Al1 La1 Zn1 (C2/m), (001) slab, 10.9 Å thick layer; hybrid DFT (HSE06); work function: 2.67 eV
Ga1 S1 (R-3m), Cr at the S position, 12.5% Cr doping; rVV10; net spin moment of the cell: 4 μB; largest spin moment on one atom: 3.655 μB
Fe2 Ni1 Pt6 (Fmmm); MACE-MPA-0 (machine-learned potential); volume: 14.5 Å³ per atom
Mg8Ru3RhIr2Au2 (Pm); PET-OMAD-S (machine-learned potential); volume: 15.1 Å³ per atom
O7 P1 V3 (R3m), (11-20) slab, 8.0 Å thick layer; DFT (r2SCAN); electron affinity: 4.17 eV
NaCdAs (F-43m), (110) surface, 13.8 Å film; DFT (r2SCAN); ionization energy: 3.73 eV
Ir4 Sc1 Y3 (P4/mmm), (110) slab, 4.6 Å thick layer; hybrid DFT (HSE06) (remark: doubtful); work function: 3.52 eV
Al6 As5 Sb1 (Pmm2), neutral As on the Sb site, 48-atom cell, chemical potentials of the pure elements; hybrid DFT (HSE06) (remark: doubtful: it includes the strain energy of another functional's geometry); formation energy: -0.82 eV